First-principles data

With PET-MAD-S 1.6+D3(BJ) (machine-learned potential), we obtain for ZnCd₃Cl₆Br₂ [P3m1] an energy of formation of -1.35 eV/atom.
Calculations on C40 tantalum disilicide [P6₂22] with MACE-MPA-0 (machine-learned potential) yield an energy of formation of -0.49 eV/atom. Experimentally, it has a formation enthalpy of -115.9 kJ/mol (298 K).
With GGA-PBEsol, we obtain for NiCo₂SiGe [P6̄m2] (remark: doubtful: it includes the strain energy of another functional's geometry) an energy of formation of -0.32 eV/atom.
With GGA-PBE, we obtain for Sr₃CaAs₂H₂ [Fmmm] an energy of formation of -0.86 eV/atom.
With r²SCAN, we obtain for WMo3Te2S6 [Pm] (remark: doubtful: it includes the strain energy of another functional's geometry) an energy of formation of -0.78 eV/atom.
With DFT-LDA, we obtain for Y₂Sc₄AlInN₈ [Fmmm] an energy of formation of -1.79 eV/atom.
With GGA-PBE, we obtain for ordered GaP₀.₂As₀.₈ [R3m] (remark: doubtful: it includes the strain energy of another functional's geometry) an energy of formation of -0.35 eV/atom.
Calculations on orthorhombic indium vanadate with GGA-PBE (remark: doubtful: it includes the strain energy of another functional's geometry) yield an energy of formation of -1.97 eV/atom.
Calculations on K2RbBi [Fm-3m] with PET-MAD-S 1.6 (machine-learned potential) yield an energy of formation of -0.52 eV/atom.
Calculations on intermetallic PtCu [P6̄m2] with GGA-PBE yield an energy of formation of -0.14 eV/atom.
Calculations on GeCSi4 [C2221] with r²SCAN yield an energy of formation of 0.10 eV/atom.
Calculations on Na₄Mg₄Sb₃P [Cm] with GGA-PBEsol yield an energy of formation of -0.35 eV/atom.
With GGA-PBE, we obtain for PZT 50/50 [P4mm] an energy of formation of -2.39 eV/atom.
With PBE+D3(BJ), we obtain for HfZrS3Se [Pm] an energy of formation of -1.59 eV/atom.
Calculations on the lanthanum yttrium niobium oxide LaYNb₂O₈ [C2] with GGA-PBE yield an energy of formation of -3.22 eV/atom.
With GGA-PBEsol, we obtain for osbornite (titanium nitride) an energy of formation of -1.93 eV/atom. When it is measured, the formation enthalpy is -80.5 kcal/mol, or -1.75 eV/atom (face-centred cubic).